Computed values

Formula; System; Method; Remark; Result
a-Al2O3 with F coverage of 7.2 nm⁻²; "surface Al atom (bonded to F and 4 O, and to N of the adsorbate; 1.7 Å below the adsorbate-free surface's top heavy atom) beside intact adsorbed pyridine, coverage 0.90 per nm²"; HSE06 ΔSCF on r2SCAN+rVV10 geometries; "its lab check passed, but had no case like this; one small patch, and a learned potential made the glass; the surface is metastable, as it has a lower form; its calibration, in a metal, may not carry over"; Al 2p3/2 XPS binding energy referred to the vacuum level of the surface before adsorption and calibrated to a single measured peak 81.52 eV
bare, unpassivated (110) RuAl; "surface Al atom (bonded to 6 Ru and 4 Al, and to Zr of the adsorbate; level with the adsorbate-free surface's top heavy atom) beside intact adsorbed Zr(NMe2)4, coverage 1.00 per nm²"; r2SCAN ΔSCF on r2SCAN+rVV10 geometries; "its lab check passed, but had no case like this; its calibration, in a metal, may not carry over"; Al 2p3/2 core-level binding energy (CLBE, Fermi-level reference, aligned to one measured peak) 71.80 eV
bare, unpassivated (10-10) AlN; "surface Al atom (bonded to 4 N, and to In of the adsorbate; 1.0 Å below the adsorbate-free surface's top heavy atom) beside intact adsorbed InMe3, coverage 1.08 per nm²"; HSE06 ΔSCF on r2SCAN+rVV10 geometries; "its lab check passed, but had no case like this; partly dissociated, with a bond stretched by over 18%; its calibration, in a metal, may not carry over; at best metastable, as a reacted form is lower"; Al 2p3/2 XPS binding energy referred to the vacuum level of the surface before adsorption and calibrated to a single measured peak 77.49 eV
bare, unpassivated (110) NiAl; "surface Al atom (bonded to 6 Ni and 4 Al, and to C of the adsorbate; level with the adsorbate-free surface's top heavy atom) beside reacted InMe3 (split into C2H6In (on Al and Ni) and CH3 (on Al and Ni)), coverage 1.08 per nm²"; RPBE ΔSCF on r2SCAN+rVV10 geometries; "its lab check passed, but had no case like this; its calibration, in a metal, may not carry over; other products may be lower"; Al 2p3/2 core-level binding energy (CLBE, Fermi-level reference, aligned to one measured peak) 72.71 eV
bare Al(111) slab; "surface Al atom (bonded to 7 Al, and to F of the adsorbate; 0.3 Å above the adsorbate-free surface's top heavy atom) beside reacted WF6 (split into F5W (on Al) and F (on Al)), coverage 0.91 per nm²"; r2SCAN ΔSCF on r2SCAN+rVV10 geometries; "its lab check passed, but had no case like this; other products may be lower"; "Al 2p3/2 core-level binding energy (CLBE, Fermi-level reference, aligned to one measured peak) 72.87 eV; XPS chemical shift of Al 2p3/2 from the substrate component 0.22 eV; Al 2p3/2 core-level shift excluding final-state screening, relative to the same line of the substrate -0.07 eV; ΔBE_final(Al 2p3/2) vs. substrate peak 0.29 eV"